According to DFT (PBEsol), TiIrCoCu in Pmmm has a cell volume per atom of 13 A^3/atom.
According to hybrid DFT (HSE06), Ag3AsS4 (silver thioarsenate) in Pmn2_1 (+4.5% shear strain between [100] and [010]) has an avg. NN distance rNN of 2.319 angstrom, a shortest As–neighbor distance in the first coordination shell of 2.175 angstrom and a longest center-to-vertex distance in the As coordination polyhedron of 2.192 angstrom.
According to mTASK, Rb2Sb2SSe3 in P1 has a reciprocal of the direction-averaged inverse hole effective mass of 1.879 mₑ.
According to hybrid DFT (HSE06), Zn6STe5 in C2/m has a calculated band gap of 0.0 eV.
At the optPBE-vdW level, LiAgC2 in P-6m2 shows a formation enthalpy of 0.2 eV per atom.
According to DFT (PBEsol), LaAlPAs in Cm has a formation enthalpy of -0.8 eV per atom.
At the SevenNet-0 (machine-learned potential) level, AgSn2Se3 in Immm (+2% biaxial strain in the (001) plane) shows a cell volume per atom of 26 A^3/atom.
According to PET-OMat-S (machine-learned potential), CoRhAl in F-43m has a cell volume per atom of 16 A^3/atom.
At the HISS level, V11Co in Immm (+2.4% uniaxial strain along [001], other dimensions held) shows a DOS within ~0.4 eV of EF of 0.972 states/eV per atom.
At the DFT (r2SCAN) level, Ni2Pd4Cu3Al3 in P3m1 shows a formation enthalpy of -0.4 eV per atom.
According to r²SCAN+rVV10, TiW4Se10 in P-3m1 has a formation enthalpy of -0.5 eV per atom.
At the hybrid DFT (HSE06) level, K3GaH2F4 in C2/m shows a theoretical density of 2.698 g/cm3, an avg. NN distance rNN of 2.096 angstrom, a unit-cell parameter a of 9.878 angstrom, a unit-cell parameter b of 6.423 angstrom, a unit-cell edge length c of 6.321 angstrom and a β angle of the conventional unit cell of 125.6 °.
At the hybrid DFT (HSE06) level, Hf2ZrMoN2 in Amm2 (on the lattice of Hf2TiMoN2) shows a calculated band gap of 0.0 eV.
At the DFT (r2SCAN) level, Co5In2Ni in R3m (+1% biaxial strain in the (10-10) plane) shows a calculated band gap of 0.0 eV.
At the DFT (PBEsol) level, Cd3MgS2Te2 in R3m shows a bulk modulus B0 of 47 GPa.
At the DFT (r2SCAN) level, CuTa2O6 in P42/mnm (-3% uniaxial strain along [110]) shows a cell volume per atom of 11 A^3/atom.
According to BLYP, Ti4GaS8 in F-43m has a DOS within ~0.4 eV of EF of 0.770 states/eV per atom.
At the hybrid DFT (HSE06) level, V10CuAu in C2/m (+3% shear strain between [010] and [100]) shows a calculated band gap of 0.0 eV.
According to EAM (force field), CoPd7 in Fm-3m has a bulk modulus B0 of 202 GPa.
At the r²SCAN+rVV10 level, HgSnS2 in Amm2 shows a DOS within ~0.2 eV of EF of 0.364 states/eV per atom and a ⟨vF⟩ of 7.188 10⁵ m/s.
At the DFT-LDA level, Pd3In in Pm-3m (+1.2% biaxial strain in the (110) plane) shows a cell volume per atom of 15 A^3/atom.
At the PET-OMat-S (machine-learned potential) level, Sr2Ir4InGe3 in P-4m2 shows a G_VRH of 40.97 GPa, a Hill-averaged Young's modulus of 109.8 GPa, an elastic constant C11 of 156.3 GPa, an elastic constant C12 of 85.60 GPa, an elastic constant C13 of 94.66 GPa and an elastic constant C33 of 164.3 GPa.
According to r²SCAN+SOC, Cu5Zn4Pb in P4/mmm has a DOS within ~0.2 eV of EF of 0.266 states/eV per atom.
At the rev-vdW-DF2 level, Pb2Sc2S3Po2 in P-3m1 shows a cell volume per atom of 27 A^3/atom.